r2SCAN+SOC gives the (110) face of tetragonal SnRu5Hf4 (P4/mmm, tetragonal) (9.1 Å film) (remark: doubtful: it includes the strain energy of another functional's geometry) a surface formation energy of 2.21 J/m2.
HSE predicts that Sb on the Hg site (site 1 of 2) in trigonal ZnHg2Te3 (P3m1, trigonal) (1 in 8) (remark: doubtful: it includes the strain energy of another functional's geometry) has a substitutional energy of 2.08 eV.
optPBE-vdW gives the (100) face of tetragonal Zr2Ge (I4/mmm, tetragonal) (5.8 Å film) a density of states within about 0.2 eV of the Fermi energy of 1.234 states/eV per atom.
r2SCAN+D3(BJ)-ATM predicts that O substituting for Cl in K3YCl6 (R-3) (1 in 24) has a net spin magnetisation per cell of 1 μ_B and a largest atomic spin magnetic moment of 0.871 μ_B.
r²SCAN predicts that Hf on the vanadium site in paramontroseite VO2 (1 in 8) (remark: doubtful: the cells may differ in a second way, such as a distortion that only some of them made, so their differences needn't come from the stated change) has a density of states within about 0.4 eV of the Fermi energy of 0.375 states/eV per atom and a largest atomic spin magnetic moment of 1.113 μ_B.
mBEEF gives the (110) face of cubic Mn2NbHf (Fm-3m, cubic) (6.5 Å film) (remark: doubtful) a WF of 4.33 eV.
r²SCAN predicts that the (101) surface of PdS (P42/mmc) (12.1 Å film) has an ionization potential (IP) of 5.70 eV.
SevenNet-0 (machine-learned potential) predicts that a neutral vacant N site (site 1 of 2) in rhombohedral Zr3N2 (R3m, rhombohedral) (35-atom cell, N-rich) has a ΔE_f of 2.80 eV.
GGA-PBEsol predicts that a neutral vacant Al site in tetragonal Al2BAs3 (I-4m2, tetragonal) (30-atom cell) (remark: doubtful: the moment doesn't fit the electron count, so bands are partly filled on this k-mesh) has a computed largest energy gap near the Fermi level of 0.274 eV and a computed gap between the highest occupied and lowest unoccupied levels of 0.000 eV.
r²SCAN predicts that cubic CoIrZrSc (F-43m, cubic) has a magnetic moment of 0.26 μ_B/atom.
r²SCAN predicts that a neutral vacant Al site (site 3 of 4) in rhombohedral Al4Ga2InN7 (R3m, rhombohedral) (42-atom cell, from the pure elements) has a ΔE_f of 8.94 eV.
HISS gives the (010) face of orthorhombic Au2SrSiSe4 (I222, orthorhombic) (15.4 Å film) (remark: doubtful: it includes the strain energy of another functional's geometry) a surface formation energy of 0.37 J/m2.
rVV10 predicts that Al on the Mn site in trigonal MnTe2 (P-3m1, trigonal) (1 in 9) has a density of states within about 0.4 eV of the Fermi energy of 0.584 states/eV per atom, a DOS spin polarization near E_F of 6.27 %, a net spin magnetisation per cell of 24.1 μ_B and a largest atomic spin magnetic moment of 3.279 μ_B.
HSE gives a neutral vacant O site in monoclinic Mn2Ba2As2O (C2/m, monoclinic) (28-atom cell) a computed largest energy gap near the Fermi level of 1.070 eV, a computed gap between the highest occupied and lowest unoccupied levels of 1.070 eV, a net spin magnetisation per cell of 0.000 μ_B and a largest atomic spin magnetic moment of 4.450 μ_B.
HSE gives the (110) face of tetragonal Ni2Co2Fe (I4mm, tetragonal) (3.5 Å film) a magnetic moment of 1.80 μ_B/atom.
HSE predicts that Mn substituting for Si in orthorhombic MgSiN2 (Pna21) (1 in 8) has a computed largest energy gap near the Fermi level of 2.028 eV, a computed gap between the highest occupied and lowest unoccupied levels of 2.028 eV, a net spin magnetisation per cell of 3 μ_B and a largest atomic spin magnetic moment of 2.650 μ_B. Measurements on undoped MgSiN2 (Pna21) find a band gap of 5.6 eV (X-ray emission and absorption).
HSE gives a neutral vacant Se site (site 8 of 8) in monoclinic Mo2WTaSe8 (Cm, monoclinic) (24-atom cell) a density of states within about 0.4 eV of the Fermi energy of 0.122 states/eV per atom.
GW (G0W0@PBEsol) predicts that a two-dimensional structure of triclinic As2OS2 (P1, triclinic) (1 layer) has a computed band-gap energy of 3.83 eV.
r²SCAN gives the (100) face of stannite InZn2CuS4 (I-42m, tetragonal) (13.6 Å film) an electron affinity χ of 3.67 eV.
HSE predicts that Mg on the Pt site in half-Heusler PtTiGe (1 in 8) has a computed gap between the highest occupied and lowest unoccupied levels of 0.000 eV, a net spin magnetisation per cell of 2 μ_B and a largest atomic spin magnetic moment of 0.521 μ_B.
MACE-MPA-0 (machine-learned potential) predicts that monoclinic EuCa3Ge2As4 (Cm, monoclinic) has a polycrystalline shear wave velocity of 2.138 km/s and a θ_D from elastic constants of 243.1 K.
PBEsol+SOC gives monoclinic CuC4N2H4Cl2 (C2/m, monoclinic) a largest atomic spin magnetic moment of 0.512 μ_B and a magnitude of the largest atomic orbital magnetic moment of 0.020 μ_B.
r²SCAN gives the (100) face of tetragonal Sn4PbS5 (I4, tetragonal) (13.7 Å film) a surface formation energy of 0.11 J/m2.
TM gives a neutral Au vacancy (next to 2 Au, 8 Pd and 2 Sc) in Sc2Pd5Au5 (C2/m) (36-atom cell) a density of states within about 0.4 eV of the Fermi energy of 0.343 states/eV per atom.